V_O near the m-HfO<sub>2</sub>(001)/a-SiO<sub>2</sub> interface, 0.8 Å into the monoclinic HfO2 from interface 2 by TASK (remark: one site in one model; the same calculation in HSE06 missed its lab check) => transition level above valence band of monoclinic HfO2 (0/-1) 5.03 eV